Ag substituting for Au in AuGeAs2 (I-42d) (1 in 8) was studied in HSE06, where its energy of substitution equals 0.25 eV. I replacing Se (next to 1 Nb and 2 Zr) in a sheet of Zr2NbSe6 (1 in every 18 substituted) was studied in HSE06 (remark: doubtful: it includes the strain energy of another functional's geometry), where its energy of substitution equals 0.24 eV. Pb replacing Ga in Sr5Ga2Al3Sn (P-6m2) (1 in every 6 substituted) was studied in PBEsol, where its energy of substitution equals 0.07 eV. Al replacing Ni (site 2 of 3) in Y2Ni4ZnGe3 (C222) (1 in every 12 substituted) was studied in PET-OMat-S (machine-learned potential), where its energy of substitution equals 0.13 eV.